One He atom captured by the O monovacancy in RuO2 (space group #136) (He next to 3 Ru and 1 O) was studied in RPBE on rescaled r²SCAN geometries (remark: not checked against measurements; run without spin, though r2SCAN would give the crystal moments), where its binding energy of interstitial He to the vacancy (positive if they attract, without zero-point energy) equals 1.32 eV.

Within PBEsol on rescaled r²SCAN geometries, one He atom captured by the Ti monovacancy in TiC (space group #225) (He next to 5 Ti and 14 C, host C displaced off the lattice sites) (remark: not checked against measurements; the lone vacancy reconstructs, with host C displaced off the lattice sites) is found to have a binding energy of interstitial He to the vacancy (positive if they attract, without zero-point energy) of 2.91 eV and a binding energy of interstitial He to the vacancy (positive if they attract, with zero-point energy from r2SCAN) of 2.92 eV.

Within r²SCAN+rVV10 on rescaled r²SCAN geometries, one He atom captured by the N monovacancy in MoN (space group #62) (He next to 4 Mo and 3 N) (remark: not checked against measurements) is found to have a binding energy of interstitial He to the vacancy (positive if they attract, without zero-point energy) of 0.72 eV and a binding energy of interstitial He to the vacancy (positive if they attract, with zero-point energy from r2SCAN) of 0.77 eV.

Within r²SCAN+rVV10 on rescaled r²SCAN geometries, one He atom captured by the Al monovacancy in Mo3Al (space group #223) (He next to 12 Mo) (remark: not checked against measurements) is found to have a binding energy of interstitial He to the vacancy (positive if they attract, without zero-point energy) of 2.72 eV and a binding energy of interstitial He to the vacancy (positive if they attract, with zero-point energy from r2SCAN) of 2.75 eV.

One He atom captured by the Si monovacancy in Ni3Si (space group #221) (He next to 12 Ni) was studied in r²SCAN (remark: not checked against measurements), where its binding energy of interstitial He to the vacancy (positive if they attract, without zero-point energy) equals 3.52 eV and its binding energy of interstitial He to the vacancy (positive if they attract, with zero-point energy) equals 3.55 eV.

Within r²SCAN+rVV10 on rescaled r²SCAN geometries, one He atom captured by the Si monovacancy in Mo3Si (space group #223) (He next to 2 Mo and 4 Si, one Mo atom moved from its own site to a site of Si) (remark: not checked against measurements) is found to have a binding energy of interstitial He to the vacancy (positive if they attract, without zero-point energy) of 3.26 eV and a binding energy of interstitial He to the vacancy (positive if they attract, with zero-point energy from r2SCAN) of 3.27 eV.